{"formula": "monoclinic ZrO2", "sg": "P21/c", "case": "La on Zr's site next to Ta on Zr's site, charge -1, spin 1/2, about C1 symmetry, nucleus: Ta with 7 O at 1.99 to 2.25 Å, part of the defect and with the most spin", "xc": "DD-PBE0 on HSE06 geometries", "remark": "transition-metal guests' couplings missed their lab check; much of the isotropic part may be the PAW potential's error; the PAW potential made test molecules' isotropic parts too large; the orbital term is left out, and may be large; the isotropic part lacks core polarization", "Fermi contact term of the ¹⁸¹Ta hyperfine coupling [MHz]": -494}
{"formula": "monoclinic HfO2", "sg": "#14", "case": "Mg-Ta pair (Mg(Hf)–Ta(Hf)), charge 0, spin 1/2, about C1 symmetry, nucleus: Ta with 7 O at 1.88 to 2.27 Å, part of the defect, 3.72 Å from the atom with the most spin", "xc": "DD-PBE0 on HSE06 geometries", "remark": "transition-metal guests' couplings missed their lab check; this charge is never the stable one; the PAW potential made test molecules' isotropic parts too large; the isotropic part lacks core polarization", "Fermi contact term of the ¹⁸¹Ta hyperfine coupling [MHz]": -1.03}